First-principles data

crystal, symmetry, system, functional, quadrupole coupling eQVzz/h of ⁶⁷Zn [MHz], net spin on the atom (in its Voronoi cell) [electrons]
wurtzite ZnO, P63mc, "Zn-site Li paired with a Zn vacancy, charge -1, spin 1, about C1 symmetry, nucleus: Zn with 4 O at 1.95 to 1.97 Å, 1.97 Å from the atom with the most spin, the higher in isotropic coupling's size of 2 such", DD-PBE0 on HSE06 geometries, 11.1, 0.005